DFT results

Calculations on the gas-phase reaction Ru(EtCp)Me(CO)2 → Ru(EtCp)(CO)2 + Me with ωB97M-V//PBE0-D3(BJ) (remark: not checked against measurements) yield a bond dissociation enthalpy (BDE) at 298 K of 233.2 kJ/mol, a ΔGr at 298 K and 1 bar of 183 kJ/mol, a ΔGr at 500 K and 1 bar of 149 kJ/mol and a ΔGr at 700 K and 1 bar of 115 kJ/mol.
Calculations on the Al–vacancy complex (Al(Si)–V(Si)) in Si-I (net spin 2 μB at charge -1 and 1 μB at charge -2) with HSE06 (remark: the spin is unsure; it has rearranged away from the named sites; from an extrapolated curve; such barriers missed their lab check, and real ones can be far lower) yield a classical electron trapping barrier from configuration-coordinate potential energy curves, defect charge -1 before capture of 0.02 eV.
With r2SCAN, we obtain for an In substitutional on Si in beta-Si3N4 (P63/m, #176) (charge -3, In relaxed off the site, like an interstitial beside a vacancy) a shortest In–N distance among the neighbors of In and of its initial site of 2.20 Å, a longitudinal spring constant between indium and its nearest nitrogen atom among the neighbors of its relaxed and initial positions of 6.5 eV/Å², an In–N distance for the 2nd to 3rd nearest N atoms among the neighbors of In and of its initial site of 2.31 Å, an In–N stretching force constant for the 2nd to 3rd nearest N atoms among the neighbors of In and of its initial site of 3.4 eV/Å², an indium–nitrogen separation for the 4th closest N in the combined coordination environment of In and its unrelaxed site of 3.74 Å and a stretching constant k(In–N) for the 4th nearest N among atoms neighboring In or its starting site of -0.5 eV/Å².
Calculations on a C atom (in C9H17N2Zr; bonded to H, 2 C and Zr; one of 5 alike) of reacted ZrCp(NMe2)3 (split into C9H17N2Zr (on Ir) and C2H6N (on Ir)) on bare Ir(111) slab (coverage 0.98 per nm²) with r2SCAN ΔSCF on r2SCAN+rVV10 geometries (remark: its lab check passed, but had no case like this; other products may be lower; a charge-transfer final state, so the main line may lie higher) yield a C 1s BE (vs. EF, one-point calibration to experiment) of 284.67 eV.
Calculations on palladium-on-silicon-site plus silicon monovacancy pair in palladium silicide (Pd2Si) (P-62m, #189) with r2SCAN (remark: not checked against measurements; a lower path may exist; may not be converged with the cell's size; the crystal distorts easily, so it may depend on the cell) yield a ΔVm for basal-plane hops of 9.2 Å^3 and an absolute value of the imaginary vibrational frequency at the transition state for diffusion within the basal plane of 2.0 THz.
With transition-state theory on HSE06-D3(BJ)//r2SCAN+rVV10, we obtain for (cyclopentadienyl)tris(dimethylamido)hafnium adsorbed on a full inhibitor layer of hexafluoroacetylacetone (enol) (bound by Hhfac + OH* → C5HO2F6* + H2O; 2.5 per nm²), less one molecule per cell, on a-HfO2 (6.7 OH/nm²) (1.19 nm² cell) (remark: not checked against measurements; one patch of a glass that a learned potential made; the reference layer relaxed to a lower form; with estimated vibrations) an activation energy of non-dissociative desorption at 250 °C (Arrhenius) of 0.89 eV, a log10[k_des,mol (s⁻¹)] at 150 °C of 8.5, a log10[k_des,mol (s⁻¹)] at 250 °C of 10.5 and a log10[k_des,mol (s⁻¹)] at 350 °C of 11.9.
Calculations on the reaction Si-O + H2O → Si-OH + H-O of one molecule with one Si-O bond in phosphosilicate glass (PSG) with P:Si = 1:8 (Si32P4O74 model) (at one 1.63 Å bond picked for a low transition state, with the attacked Si bonded to 4 O, and the leaving O to 2 Si at an angle of 126° to the bond) with PBE0-D3(BJ) on r2SCAN+rVV10 geometries (remark: the same calculation in r2SCAN+rVV10 missed its lab check on reaction energies; the glass is a bond-switching model) yield an energy change on reaction, starting from the free gas and the gas-free glass (negative when favoured) of -0.47 eV.
With r2SCAN on HSE06 geometries, we obtain for the H–O complex (H(i)–O(i)) in hafnium zirconium oxide (HfZrO4) (Pc, #7) (polar orthorhombic phase, Hf and Zr in alternate (001) planes, charge 0, spin 1/2, about C1 symmetry, nucleus: O with 2 O at 2.05 to 2.30 Å, 2 Hf at 2.08 to 2.13 Å and 1 Zr at 2.23 Å, part of the defect and with the most spin) (remark: this charge is never the stable one) a ¹⁷O quadrupole coupling constant of -7.87 MHz and a Voronoi spin population of the atom of 0.537 electrons.
Calculations on the etch step F2(g) → F (on 1 O and 1 Zr) + F (on 1 Zr) (F2 breaking its F-F bond) on bare monoclinic ZrO2(-111) (1.33 nm² cell) with rev-vdW-DF2//r2SCAN+rVV10 (remark: not checked against measurements) yield an E(product) − E(separated reactants) of -2.26 eV.
With transition-state theory on rev-vdW-DF2//r2SCAN+rVV10, we obtain for the reaction O-[C3H9Si]* + GaMe3 → O-GaMe2* + [C3H9Si]Me (GaMe3 = trimethylgallium) at a full inhibitor layer of (dimethylamino)trimethylsilane (bound by SiMe3(NMe2) + H* → SiC3H9* + C2H7N; 2.7 per nm²) on a-Al2O3 (7.2 OH/nm²) (1.11 nm² cell, gas at 10 Pa) (remark: not checked against measurements; one patch of a glass that a learned potential made; the slab has a lower form; with estimated vibrations) a log10(net TOF / s⁻¹) at 150 °C, without competing reactions of -19.4, a log10(net TOF / s⁻¹) at 250 °C, without competing reactions of -16.1 and a log10(net TOF / s⁻¹) at 350 °C, without competing reactions of -13.8.
Calculations on polar orthorhombic (Pca21) Hf0.5Zr0.5O2 with Y on 6.25% of the cation sites and compensating vacancies on 1.56% of the O sites ((111) film at -1% biaxial strain, one quasi-random Hf15Zr15Y2O63 cell, uniform polarization reversal through the tetragonal structure) with PBEsol (remark: the same calculation in r2SCAN+rVV10 missed its lab check; probably an upper bound; real films switch at far lower fields) yield a forward intrinsic coercive field (maximum-slope estimate from the switching path) of 9.6 MV/cm and an intrinsic coercive field from the maximum slope of the switching path, backward of 8.7 MV/cm.
With rev-vdW-DF2//r2SCAN+rVV10, we obtain for the reaction CH3* + H* → CH4(g) (recombinative desorption) at two neighbouring top atoms (B-CH3 and Ga-H) on H-terminated GaN(0001) apart from the reaction site (H on three top atoms in four, 1.05 nm² cell) (remark: r2SCAN+rVV10 missed its lab check on barriers) an activation energy referenced to an intermediate of 2.18 eV and a barrier for the back reaction out of an intermediate of 2.45 eV.